In experiments on unstrained Fe3O4 (Fd-3m), the ordered moment is 3.7 μB (powder, for Fe, 298 K, B (octahedral) site, room temperature uncertain).
Task: estimate the PBE result for inverse spinel Fe3O4 (+1.6% biaxial strain in the (001) plane).
Answer: density of states within about 0.4 eV of the Fermi energy 0.495 states/eV per atom and maximum local spin moment 3.525 μ_B

Task: estimate the r2SCAN result for HgBa2Ca2Zn3O8 [P4/mmm] (+1.6% uniaxial strain along [100]).
Answer: density of states within about 0.4 eV of the Fermi energy 0.118 states/eV per atom

Q: What does PW91 give for trigonal WMoAl10 [P312, trigonal] (at 12 GPa)?
A: The density of states within about 0.4 eV of the Fermi energy is 0.167 states/eV per atom.

Q: What does LDA give for In4GaBSb6 [Cm]?
A: The density of states within about 0.4 eV of the Fermi energy is 0.100 states/eV per atom.

Task: estimate the LDA result for zeta phase FeZn13 (+1% biaxial strain in the (001) plane).
Answer: density of states within about 0.4 eV of the Fermi energy 0.309 states/eV per atom, spin polarization near the Fermi level -9.90 % and maximum local spin moment 0.586 μ_B

Q: What does LDA give for monoclinic V2TaNbO8 [Pm, monoclinic] (spins alternating (010) planes)?
A: The density of states within about 0.4 eV of the Fermi energy is 0.639 states/eV per atom, the spin polarization near the Fermi level is 3.30 % and the maximum local spin moment is 1.029 μ_B.

Q: What does PBEsol+D3(BJ) give for trigonal Cu6S4SeTe [P3m1, trigonal]?
A: The density of states within about 0.4 eV of the Fermi energy is 0.723 states/eV per atom.

Task: estimate the rVV10 result for orthorhombic FePtNi6 [Cmcm, orthorhombic] (+0.75% biaxial strain in the (010) plane).
Answer: density of states within about 0.4 eV of the Fermi energy 1.193 states/eV per atom, spin polarization near the Fermi level -50.91 % and maximum local spin moment 2.841 μ_B